hexagonal ZnCaGe [P6̄m2, no. 187] was studied in r2SCAN, where its ε2^inter(3 eV) equals 9.9 and its ε2^inter(5 eV) equals 7.8. trigonal IrSrTeO₆ [P3̄1c, no. 163] was studied in r2SCAN, where its magnetization M equals 0.00 Bohr magnetons per atom. orthorhombic Nb₂Fe₂BaO₉ [Fmm2, no. 42] was studied in r²SCAN+U shifted to the HSE06 gap, where its calculated absorption threshold measured from the band-gap energy equals 0.51 eV, its photon energy at which the direct absorption coefficient reaches 10 μm⁻¹ equals 3.83 eV, its direct optical absorption coefficient α at λ = 589 nm equals 0.00 per μm and its η_max of an ideal 0.5 μm thick solar cell (direct transitions only) equals 3.0 %. Within HSE06, orthorhombic Np₂MnLiO₈ [Cmmm, no. 65] is found to have a calculated Eg of 2.35 eV.